Calculated properties

formula & system & theory & remark & d_O-H [Å] & net charge on H by Bader partitioning [e] \\
\hline
interstitial H in loosely packed, low-density amorphous InGaZnO4 (4.75 g/cm³) & charge 0, as a hydroxyl whose O is bonded to Ga at 2.07 Å, Zn at 2.15 Å, In at 2.32 Å, with the next O 2.36 Å from H & r²SCAN & a learned potential made the glass & 0.973 & 0.59 \\